Calculated properties

When Cr(110) on top of scheelite-structured CaWO₄(001) is calculated with r2SCAN+rVV10 with HSE06 band edges, the Schottky barrier height for electrons is 1.15 eV.